Computed values

* BN (P-6m2, no. 187), nanosheet, 3-layer stack: rev-vdW-DF2 electron affinity 1.6 eV; vs measured: BN (cubic, F-43m): electron affinity = -0.3 eV